First-principles data

Fr4SrCdTe4 (space group No. 23); HSE06 hybrid DFT; computed minimum direct band gap 2.66 eV
Be12Sb4O21 (space group P1); a learned potential, harmonic, on a structure that the potential relaxed and DFT didn't; MLIP-predicted lowest ω_opt(Γ) (< 0 if imaginary) 33 cm-1; highest Γ-point phonon frequency without LO-TO splitting (machine-learning potential) 1017 cm-1; lowest vibrational wavenumber among modes that double the unit cell (machine-learned force field, negative when imaginary) 27 cm-1; largest imaginary phonon frequency from a machine-learning potential (given as negative, 0 if none) 0 cm-1; highest phonon frequency from a machine-learned interatomic potential 1107 cm-1; MLIP-predicted mean phonon wavenumber 549 cm-1
SnGeSiS6 (space group P-1); r2SCAN+rVV10; computed bandgap 1.45 eV
CaMn4C4 (space group No. 87); r2SCAN meta-GGA; crystal density 5.33 g/cm3; energy relative to competing phases 118 meV atom⁻¹; cohesive energy 5.06 eV per atom; density of states at the Fermi level 0.34 per eV per atom